At the optB88-vdW level, Nb<sub>2</sub>BTe<sub>2</sub> (P-3m1, #164) shows a formation enthalpy of -0.51 eV atom⁻¹.
At the DFT (r2SCAN) level, potassium difluoroiodate (P-42<sub>1</sub>m, #113) shows a total magnetic moment per atom of 0.00 Bohr magnetons per atom.